Computed values

Q: What does HSE give for boron in an interstitial position (B_i) in zincblende ZnS?
A: The shortest B–S bond length, q = +3 is 1.83 Å, the shortest B–S bond length, q = +1 is 1.65 Å, the shortest B–S bond length, q = 0 is 1.71 Å and the shortest B–S bond length, q = -1 is 1.78 Å.